Computed values

Crystal, Symmetry, System, Theory, Remark, Surface energy per unit area [J/m2]
AlGeNbZn, No. 119, (110) surface plane, DFT-PBEsol, -, 1.45
beta-trilithium arsenate, -, (230) surface plane, r2SCAN+rVV10, -, 0.69
As3CoMn2, No. 166, (01-15) surface plane, DFT-r2SCAN, -, 0.84
cubic perovskite rubidium tantalate, -, (211) surface plane, DFT-r2SCAN, may be polar, 2.06